We ran r²SCAN+rVV10 on MgTaNi2 (No. 225) (using the MgTaRu2 cell parameters) and found that its net magnetic moment μ is 0.0 μB per atom.
When TaCoSn (F-43m) (on the lattice of VCoSn) is calculated with rSCAN, the net magnetic moment μ is 0.0 μB per atom.
We ran PBEsol on Ti2FeIr2PdAl2 (P-4m2) (+1% biaxial strain in the (001) plane) and found that its net magnetic moment μ is 0.1 μB per atom.
When MgVI4 (No. 166) (+2.4% [11-20] uniaxial strain) is calculated with optB88-vdW+U, the net magnetic moment μ is 0.5 μB per atom.
We ran AM05 on Mn3Pt2 (No. 123) (+1% [100] uniaxial strain) (remark: not the ground state; doubtful) and found that its net magnetic moment μ is 1.8 μB per atom.
When MgNiO2 (No. 141) (+2% (001) biaxial strain) is calculated with HSE06 (remark: not the ground state), the net magnetic moment μ is 0.5 μB per atom.
We ran r²SCAN on Ti2CuAl3 (No. 166) (+2.25% (11-20) biaxial strain) and found that its net magnetic moment μ is 0.3 μB per atom.
We ran r²SCAN on Hf3V2In (Cmmm) and found that its net magnetic moment μ is 0.8 μB per atom.
We ran r²SCAN on matlockite-type CeOBr and found that its net magnetic moment μ is 0.3 μB per atom.
When MnPd (No. 65) is calculated with HSE06 (remark: not the ground state; doubtful: it relaxed to a cell whose proportions differ from the given one's by over 8%), the net magnetic moment μ is 2.3 μB per atom.
We ran HSE06 on Pt8NiPd (P4/m) (-1.6% biaxial strain in the (001) plane) and found that its net magnetic moment μ is 0.5 μB per atom.
We ran HSE06 on Cd2Fe3Si (No. 166) ((0001)-plane biaxial strain: +2.4%, cell clamped out of plane) and found that its net magnetic moment μ is 1.4 μB per atom.
When Nd3BaN (Pm-3m) is calculated with PBEsol, the net magnetic moment μ is 2.3 μB per atom.
We ran r²SCAN on K2InCoO4 (No. 8) and found that its net magnetic moment μ is 0.0 μB per atom.
We ran HISS on EuLaPd2Sb2 (No. 164) and found that its net magnetic moment μ is 1.2 μB per atom.
When Mn3Pt (No. 221) is calculated with PBEsol, the net magnetic moment μ is 0.4 μB per atom.